Simulation summary

Crystal	Space group	System	Method	Remark	Local moment on the Pd atom (charge +2, in its PAW sphere) [μB]	Local moment on the Pd atom (charge +1, in its PAW sphere) [μB]
InAl7N8	Cm	interstitial Pd, an ordered alloy	r²SCAN	the spin is unsure; a lower state may be missing	0.91	0.48